Computed values

DD-r2SCANH with spin-orbit coupling run on beta-Ba2TiO4 finished: excess of the least direct gap over the band gap by DD-r2SCANH = 0.15 eV
DFT-r2SCAN run on monoclinic Zr2NiGa3 (Cm) finished: resistivity at 300 K of a square wire 8 nm wide in r2SCAN, with any correction for spin-orbit coupling = 56.4 μΩ cm, Drude lifetime of the electrons at 300 K in r2SCAN, with any correction for spin-orbit coupling = 10.9 fs, phonon-limited resistivity at 77 K by Ziman's formula in r2SCAN, with any correction for spin-orbit coupling = 6.79 μΩ cm, plasma energy in r2SCAN, with any correction for spin-orbit coupling = 3.29 eV, rise of the phonon-limited resistivity with temperature at 300 K in r2SCAN, with any correction for spin-orbit coupling = 0.358 % per K, ratio of the highest to the lowest resistivity by direction = 1.75
r2SCAN, intrinsic part, bands filled at 300 K run on tetragonal In4GeSb2Te (I-42m) finished: spin Hall conductivity in r2SCAN with the spin along its own flow = 3 ħ/e S/cm, spin Hall conductivity in r2SCAN = 5 ħ/e S/cm
DFT-r2SCAN run on VMo (Cmmm) finished: density = 8.47 g/cm³, energy above competing phases = 27 meV/atom, cohesive energy = 5.25 eV/atom, states at Fermi level = 0.82 per eV per atom
DFT-r2SCAN run on cubic Si3As4 (P-43m) finished: energy of formation = -0.05 eV per atom
DFT-HSE06 run on orthorhombic AgCd2InS4 (Pmn21) finished: calculated band gap = 1.89 eV
DFT-r2SCAN run on hexagonal Ba3Co(CN)3 (P63/m) finished: density = 4.43 g/cm³, energy above competing phases = -135 meV/atom, cohesive energy = 5.54 eV/atom
Boltzmann equation in PET-MAD, on a structure that the potential relaxed and DFT didn't run on rhombohedral NaLi3Sn3O8 (R-3m), temperature: 300 finished: mean lattice thermal conductivity at 300 K by the Boltzmann equation in a learned potential = 2.61 W/(m K), lattice thermal conductivity in its best direction at 300 K by the Boltzmann equation in a learned potential = 2.82 W/(m K), lattice thermal conductivity in its worst direction at 300 K by the Boltzmann equation in a learned potential = 2.20 W/(m K), ratio of the best direction's lattice thermal conductivity to the worst's at 300 K by the Boltzmann equation in a learned potential = 1.29, mean lattice thermal conductivity with one isotope of each element at 300 K by the Boltzmann equation in a learned potential = 2.63 W/(m K), mean width of the phonons, as a share of their frequency, at 300 K by the Boltzmann equation in a learned potential = 7.33 %